Formula	System	Method	Remark	Result
bare TiN(100)	reaction Ru(acac)2(CO)2 → Ru(acac)(CO)2* + acac* (Ru(acac)2(CO)2 = bis(acetylacetonato)dicarbonylruthenium), 1.78 nm² cell	rev-vdW-DF2//r²SCAN+rVV10	r2SCAN+rVV10 missed its lab check on barriers; from a constrained structure, not a true saddle; the adsorbed molecule has a nearly broken bond	activation barrier from the adsorbed state 3.39 eV
OH-terminated hexagonal La2O3(0001) at a coverage of 10.0 OH nm⁻²	reaction [C6H6N]* + MoCl5 → Cl* + [C6H6N]MoCl4 at a full inhibitor layer of aniline (bound by aniline + OH* → C6H6N* + H2O; 3.3 per nm²), less one molecule per cell,, surface cell area 1.20 nm²	HSE06-D3(BJ)//r²SCAN+rVV10	not checked against measurements; its electronic state is in doubt; the adsorbed precursor is ionized, so this holds only at about one per cell; the slab has a lower form; the surface has many forms, and lower ones may exist	activation barrier from the adsorbed state 0.29 eV
bare (100) face of copper	reaction [C4H9S]* + Ru(EtCp)2 → EtCp* + [C4H9S]Ru(EtCp) (Ru(EtCp)2 = bis(ethylcyclopentadienyl)ruthenium) at a full inhibitor layer of butanethiol (bound by BuSH → C4H9S* + ½ H2; 5.9 per nm²), surface cell area 1.01 nm²	r²SCAN+rVV10	not checked against measurements; a surface atom is drawn up, over an unknown barrier; an inhibitor lifts off the surface, over an unknown barrier; crowded by its periodic images; from a constrained structure, not a true saddle	activation barrier from the adsorbed state 5.43 eV
Si(110), with one H on each top Si atom	reaction Si-H* + HfCl4 → Si-Cl* + HfHCl3, 1.25 nm² cell	HSE06-D3(BJ)//r²SCAN+rVV10	r2SCAN+rVV10 missed its lab check on barriers	activation barrier from the adsorbed state 1.30 eV; E_TS − E(separated reactants) 0.77 eV
amorphous Ta2O5 with 4.7 OH per nm², carrying the product of O-H* + MoOCl4 → O-MoOCl3* + HCl	reaction MoOCl3* + H2 → MoHOCl2* + HCl, surface cell area 1.27 nm²	r²SCAN+rVV10	not checked against measurements; a lower path may exist; one patch of a glass that a learned potential made; the precursor's own reaction is doubtful; the slab has a lower form	activation barrier from the adsorbed state 0.99 eV; E_TS − E(separated reactants) 0.91 eV
amorphous HfO2 surface with an OH density of 6.7 nm⁻²	reaction O-H* + Si3H8 → O-SiH2(SiH3)* + SiH4, surface cell area 1.19 nm²	r²SCAN+rVV10	this method missed its lab check on barriers; one patch of a glass that a learned potential made	activation barrier from the adsorbed state 1.08 eV; E_TS − E(separated reactants) 0.30 eV
NH2/NH-terminated amorphous Si3N4 (4.3 NH2/nm², 4.3 NH/nm²)	reaction N-H* + MoCl5 → N-MoCl4* + HCl at a full inhibitor layer of butyltrihydroxysilane (bound by Si(nBu)(OH)3 + NH2* → SiC4H11O3* + NH3; 3.4 per nm²), surface cell area 1.16 nm²	HSE06-D3(BJ)//r²SCAN+rVV10	not checked against measurements; a higher saddle may lie on the way; from a constrained structure, not a true saddle; its edge-sharing tetrahedra may be unusually reactive; its electronic state is in doubt; one patch of a glass that a learned potential made; the slab has a lower form	activation barrier from the adsorbed state 2.77 eV
bare cubic TaN(100), distorted	reaction [C2H3O2]* + HfCl4 → Cl* + [C2H3O2]HfCl3* at a full inhibitor layer of acetic acid (bound by AcOH → C2H3O2* + ½ H2; 5.2 per nm²), 1.54 nm² cell	r²SCAN+rVV10	not checked against measurements; its electronic state is in doubt; the ideal slab's distortion is peculiar to this cell	activation barrier from the adsorbed state 0.82 eV
Si0.5Ge0.5(100)(2×1) at 1 ML H coverage (one H on each dimer atom)	reaction Ge-H* + Si3H8 → Ge-SiH2(SiH3)* + SiH4, surface cell area 1.22 nm²	optB88-vdW//r²SCAN+rVV10	r2SCAN+rVV10 missed its lab check on barriers; one random arrangement of the alloy	activation barrier from the adsorbed state 1.88 eV; E_TS − E(separated reactants) 1.28 eV
bare (110) face of tungsten	reaction C3H7O* → C3H6O + H* at a full inhibitor layer of isopropanol (bound by iPrOH → C3H7O* + ½ H2; 4.0 per nm²), surface cell area 1.48 nm²	optB88-vdW//r²SCAN+rVV10	r2SCAN+rVV10 missed its lab check on layers' densities and losses	activation barrier 1.05 eV; E_rxn, adsorbed final state 0.39 eV; energy change of reaction, with the gaseous product released from the surface 1.71 eV; byproduct desorption energy, E_des 1.32 eV
Ge(100)-(2×1), with one H on each dimer atom	reaction Ge-H* + MoCl5 → Ge-Cl* + MoHCl4, 1.28 nm² cell	rev-vdW-DF2//r²SCAN+rVV10	r2SCAN+rVV10 missed its lab check on barriers; a lower path may exist; an electron probably moves on adsorption	activation barrier from the adsorbed state 0.62 eV
amorphous WO3 with 4.1 × 10¹⁴ OH/cm² (model of W native oxide)	reaction C5H13O2Si* + H2O → C5H14O3Si + H* at a full inhibitor layer of trimethoxy(propyl)silane (bound by Si(nPr)(OMe)3 + H* → SiC5H13O2* + CH4O; 2.0 per nm²), surface cell area 1.46 nm²	rev-vdW-DF2//r²SCAN+rVV10	r2SCAN+rVV10 missed its lab check on layers' densities and losses; one patch of a glass that a learned potential made	activation barrier from the adsorbed state 0.94 eV; E_TS − E(separated reactants) 0.64 eV; energy of the adsorbed products relative to the separated reactants -0.21 eV; reaction energy from the separated reactants to the separated products 0.85 eV; byproduct desorption energy, E_des 1.06 eV
amorphous SiO2 surface with an OH density of 4.1 nm⁻²	reaction C10H23OSi* + H* → C10H24OSi at a full inhibitor layer of (dimethylamino)dimethyl(octyl)silane (bound by SiMe2(nOct)(NMe2) + H* → SiC10H23* + C2H7N; 2.8 per nm²), surface cell area 1.45 nm²	rev-vdW-DF2//r²SCAN+rVV10	r2SCAN+rVV10 missed its lab check on layers' densities and losses; a higher saddle may lie on the way; an unconfirmed saddle; one patch of a glass that a learned potential made; the slab has a lower form	activation barrier 1.67 eV
bare Mo(110)	reaction CH3O3S* → CH3O2S* + O* at a full inhibitor layer of methanesulfonic acid (bound by MeSO3H → CH3SO3* + ½ H2; 5.9 per nm²), 1.54 nm² cell	optB88-vdW//r²SCAN+rVV10	r2SCAN+rVV10 missed its lab check on layers' densities and losses	activation barrier 1.07 eV
Ru(0001), with a quarter layer of O in hcp hollows (2×2)	reaction C3H9Si* → CH3* + C2H6Si* at a full inhibitor layer of (dimethylamino)trimethylsilane (bound by SiMe3(NMe2) → SiC3H9* + C2H6N*; 1.1 per nm²), 1.76 nm² cell	RPBE//r²SCAN+rVV10	r2SCAN+rVV10 missed its lab check on layers' densities and losses	activation barrier 1.38 eV
bare C54-TiSi2(001)	reaction C2H5O* + H2 → EtOH + H* at a full inhibitor layer of ethanol (bound by EtOH → C2H5O* + H*; 5.1 per nm²), 1.57 nm² cell	rev-vdW-DF2//r²SCAN+rVV10	r2SCAN+rVV10 missed its lab check on layers' densities and losses; the reference surface relaxed to a lower form; the slab has a lower form; the surface rearranged as it relaxed	activation barrier from the adsorbed state 0.85 eV; E_TS − E(separated reactants) 0.81 eV
bare NiAl(110)	reaction Hf(NEtMe)4 → Hf(NEtMe)3* + NEtMe* (Hf(NEtMe)4 = tetrakis(ethylmethylamido)hafnium), 0.92 nm² cell	r²SCAN+rVV10	this method missed its lab check on barriers; crowded by its periodic images	activation barrier from the adsorbed state 0.54 eV; E_TS − E(separated reactants) -1.66 eV
amorphous Al2O3 with 7.2 F per nm²	reaction Ru(PhEt)(Et-chd) → Ru(PhEt)* + Et-chd (Ru(PhEt)(Et-chd) = (1-ethyl-1,4-cyclohexadiene)(ethylbenzene)ruthenium), 1.11 nm² cell	HSE06-D3(BJ)//r²SCAN+rVV10	r2SCAN+rVV10 missed its lab check on barriers; a higher saddle may lie on the way; a lower path may exist; crowded by its periodic images; one patch of a glass that a learned potential made; the saddle may be that of another motion; the slab has a lower form	activation barrier from the adsorbed state 2.21 eV; E_TS − E(separated reactants) 0.65 eV
NiSi(010) without adsorbates, in the Pnma convention that takes b as the shortest axis	reaction Ru(EtCp)2 → C14H17Ru* + H* (by C-H scission; Ru(EtCp)2 = bis(ethylcyclopentadienyl)ruthenium), surface cell area 1.13 nm²	optB88-vdW//r²SCAN+rVV10	r2SCAN+rVV10 missed its lab check on barriers; a higher saddle may lie on the way; crowded by its periodic images; the adsorbed molecule has a nearly broken bond; the slab has a lower form	activation barrier from the adsorbed state 1.01 eV
hydroxylated (-111) surface of monoclinic ZrO2, with 4.5 bridging OH groups per nm²	reaction O-H* + Mo(cht)(CO)3 → O-Mo(CO)3(cht·H)* (Mo(cht)(CO)3 = tricarbonyl(cycloheptatriene)molybdenum), surface cell area 1.33 nm²	ωB97M-V//r²SCAN+rVV10	r2SCAN+rVV10 missed its lab check on barriers; a lower, reacted state exists; includes a rearrangement of the surface	activation barrier from the adsorbed state 1.17 eV
wz-CoO(0001) with 5.7 bridging OH nm⁻², as a model of the native oxide on cobalt	reaction C2H5O* → C2H4O + H* at a full inhibitor layer of ethanol (bound by EtOH + OH* → C2H5O* + H2O; 5.7 per nm²), surface cell area 1.40 nm²	HSE06-D3(BJ)//r²SCAN+rVV10	r2SCAN+rVV10 missed its lab check on layers' densities and losses; an unconfirmed saddle; the saddle may be that of another motion	activation barrier 1.31 eV
SiC (4H polytype, (0001) surface, one OH bound to each top Si)	reaction O-H* + Mo(PhEt)2 → O-Mo(PhEt)(PhEt·H)* (Mo(PhEt)2 = bis(ethylbenzene)molybdenum), surface cell area 0.98 nm²	optB88-vdW//r²SCAN+rVV10	r2SCAN+rVV10 missed its lab check on barriers; a lower path may exist; an electron probably moves on adsorption; crowded by its periodic images; on the hexagonally stacked one of this polytype's two terraces	activation barrier from the adsorbed state 2.32 eV
amorphous MoO3 with 4.1 OH per nm² (a model of molybdenum's native oxide), carrying the product of Ru(PhEt)(Et-chd) → Ru(PhEt)* + Et-chd	reaction Ru(PhEt)* + H2 → RuH(PhEt)* + H* (with that H on an atom that held the fragment), surface cell area 1.46 nm²	r²SCAN+rVV10	not checked against measurements; a lower path may exist; a structure isn't fully relaxed; from a constrained structure, not a true saddle; includes a rearrangement of the surface; its electronic state is in doubt; one patch of a glass that a learned potential made; the precursor's own reaction is doubtful	activation barrier from the adsorbed state 1.05 eV